First-principles data

## NbW8 [I4/mmm], (001) plane strained biaxially by +1.5%
GFN1-xTB (tight binding) results
ΔE vs. the undeformed cell: 9.962 meV atom⁻¹
mean in-plane stress σ_∥ (positive = tensile): 6.016 GPa

## VAu [P4/mmm], +3% uniaxial strain along [001], other dimensions held
SevenNet-l3i5 (machine-learned potential) results
ΔE vs. the undeformed cell: 10.74 meV atom⁻¹
uniaxial tensile stress (negative in compression): 7.050 GPa